Simulation summary

formula & space group & case & method & remark & result & lab value \\
\hline
trigonal AlClSe & P3m1 & - & HSE06+D3 & - & G_VRH 10.45 GPa; isotropic Young's modulus in the Voigt–Reuss–Hill (VRH) scheme 26.58 GPa; elastic modulus C11 75.17 GPa; elastic modulus C12 21.29 GPa; elastic modulus C13 3.08 GPa; elastic modulus C33 17.53 GPa & - \\
monoclinic CoCu3Ni4 & P2/m & neutral Ni vacancy (V_{Ni}) (next to 4 Co, 2 Cu and 6 Ni), 32-atom supercell, referenced to the pure elements & PBEsol & - & E_form 1.90 eV & - \\
hexagonal InNZr2 & P6_3/mmc & Sn-on-In substitution (Sn_{In}), 1 of 8 replaced & PBEsol & - & density of states N(E) averaged over approximately E_F ± 0.4 eV 0.399 states/eV per atom & - \\
monoclinic As2Ni3Sb2 & P2_1/c & (010) slab, 6.4 Å thin film & PET-OMat-S (machine-learned potential) & - & surface formation energy 0.77 J m⁻² & - \\
orthorhombic Co2SiY5 & Fmmm & Zn-on-Co substitution (Zn_{Co}) (site 1 of 2), 1 of 8 replaced & r2SCAN & - & energy of substitution -0.64 eV & - \\
orthorhombic AgMg2Sr & Cmcm & - & PET-OMAD-S (machine-learned potential) & without LO-TO splitting & ω_max(Γ) 222 cm^-1 & - \\
tetragonal Pd3RuSc4 & P4/mmm & (110) slab, 4.5 Å thin film & HISS & - & calculated E_g 0.00 eV & - \\
tetragonal GeLaNi & P4/nmm & (100) slab, 10.5 Å thin film & r2SCAN & - & surface formation energy 1.07 J m⁻² & - \\
cubic FeW3 & Fm-3m & - & PET-OMat-S (machine-learned potential) & without LO-TO splitting & ω_max(Γ) 193 cm^-1 & - \\
orthorhombic Co2NiPd2Si10 & Immm & - & PBEsol & - & E_f -0.45 eV atom⁻¹ & - \\
orthorhombic CuHfS3Tl & Cmcm & Zr-on-Hf substitution (Zr_{Hf}), 1 of 6 replaced & r2SCAN & - & energy of substitution -0.10 eV & - \\
monoclinic BBaBiO4 & C2/m & - & r2SCAN+D3(BJ)-ATM & doubtful & hole effective mass m_h* harmonically averaged over directions 2.870 m_0 & - \\
rhombohedral Fe3Ni4Pt & R-3m & neutral Pt-on-Fe antisite (Pt_{Fe}), 32-atom supercell, referenced to the pure elements & r2SCAN+rVV10 & doubtful: it includes the strain energy of another functional's geometry & E_form -0.30 eV & - \\
rhombohedral N4PbSi3Ti8 & R-3m & - & r2SCAN & doubtful: the cell and its end members may not have kept one structure & energy of mixing ΔE_mix (reference states: Ti2PbN and Ti2SiN, both in space group R-3m) 36.43 meV per atom & - \\
triclinic CuO6V2 & P-1 & (110) slab, 12.8 Å thin film & EV93 & - & net magnetic moment μ 0.11 μB per atom & - \\
KNaPdSe2 & Cmc21 & (110) surface, 10.7 Å film & WC & - & ionization potential 3.53 eV & - \\
BaPtGa & P213 & neutral Ba interstitial, 24-atom cell & PBEsol & - & max. displacement of host atoms 1.655 Å & - \\
trigonal C2Sn2Ta3Ti & P3m1 & (11-20) slab, 8.0 Å thin film & HSEsol+SOC & - & WF 4.09 eV & - \\
tetragonal S7Y8 & I4/mmm & neutral Y vacancy (V_{Y}) (site 1 of 3), 30-site supercell, μ_S at the S-rich limit & r2SCAN+SOC & doubtful: it includes the strain energy of another functional's geometry & E_form -2.88 eV & - \\
FeSO4F & C2/c & Br substituting for O (site 1 of 2), 1 in 16 & r2SCAN & not the ground state & average distance from the dopant site to its nearest neighbor 2.187 Å; atomic volume change ΔΩ/Ω_0 10.32 % & - \\
trigonal I6MnSbTl & P312 & (11-20) slab, 15.0 Å thin film & PBEsol & - & ionization potential 5.69 eV & - \\
hexagonal Br3Ce & P6_3/m & - & PBEsol+SOC & - & highest spin moment of any atom 0.925 μB; largest orbital moment magnitude on any atom 0.872 μB & - \\
SiO2 & P1 & - & r2SCAN & - & photon energy at which the absorption coefficient reaches 10 μm⁻¹ 8.584 eV; reflectance R at λ = 589 nm 3.035 %; optical constant n at 589 nm 1.422; imaginary refractive index (589 nm) 0.000; optical constant n at 193 nm 1.528; imaginary refractive index (193 nm) 0.000 & SiO2 (α-cristobalite): refractive index = 1.484 (single value) \\
tetragonal Au12CrMo2 & I4/m & - & r2SCAN & - & density of states N(E) averaged over approximately E_F ± 0.4 eV 0.554 states/eV per atom; spin polarization ratio near the Fermi energy 50.37 %; highest spin moment of any atom 3.881 μB; energy of mixing ΔE_mix (reference states: CrAu4 and MoAu4, both in space group I4/m) -51.40 meV per atom & - \\
monoclinic Pb4S4SeSn & Cm & neutral S vacancy (V_{S}) (site 1 of 4), 30-atom supercell, referenced to the pure elements & PBEsol & - & E_form 2.10 eV & - \\
α-Ga2O3 & R-3c & (11-20) slab, 10.0 Å thin film & HISS & doubtful: it includes the strain energy of another functional's geometry & surface formation energy 1.69 J m⁻² & - \\
trigonal Al5As3GaSb3 & P3m1 & Se-on-As substitution (Se_{As}) (next to 3 Al and 1 Ga), 1 of 12 replaced & LDA & - & calculated occupied-unoccupied gap 0.000 eV & - \\
rhombohedral C5HfTa2V2 & R3m & - & HISS & - & density of states N(E) averaged over approximately E_F ± 0.4 eV 0.215 states/eV per atom & - \\
rhombohedral P3PtTe4Y8 & R-3m & Cl-on-Te substitution (Cl_{Te}) (site 1 of 2), 6.25% Cl doping & PBEsol & - & density of states N(E) averaged over approximately E_F ± 0.4 eV 0.507 states/eV per atom & - \\
AgNiPt2 & - & slab cut parallel to the (11-20) plane, ~8 Å thick, outermost Ag replaced by Cu & r2SCAN & - & density of states N(E) averaged over approximately E_F ± 0.2 eV 0.713 states/eV per atom; spin polarization ratio near the Fermi energy -49.63 %; highest spin moment of any atom 1.100 μB & - \\
hexagonal Pb3Zr5 & P6_3/mcm & neutral H interstitial defect (H_{i}), 32-site supercell & HSE06 & - & density of states N(E) averaged over approximately E_F ± 0.4 eV 0.533 states/eV per atom & - \\
tetragonal ordered Ta0.8Nb0.2 & I4/m & - & PET-OMat-S (machine-learned potential) & without LO-TO splitting & ω_max(Γ) 172 cm^-1 & - \\